{"compound": "gas-phase formation of Zn(C₂H₅)I and C₂H₆ from Zn(C₂H₅)₂ and HI by protonolysis", "method": "CCSD(T)//ωB97X-D3(BJ)", "ΔH_rxn at 298 K [kJ/mol]": -183.3}
{"compound": "IrAl(110) slab with Al/Ir termination carrying adsorbed Al(acac)(CH₃)₂", "system": "acac: acetylacetonate", "method": "detailed balance with unit sticking on optB88-vdW//rev-vdW-DF2", "remark": "the same calculation in rev-vdW-DF2 missed its lab check on binding energies; a bond is so stretched that an adsorbate may be little more than its pieces", "log10 k_des (s⁻¹) at 200 °C": 3.7, "log10 k_des (s⁻¹) at 300 °C": 7.0, "log10 k_des (s⁻¹) at 400 °C": 9.2}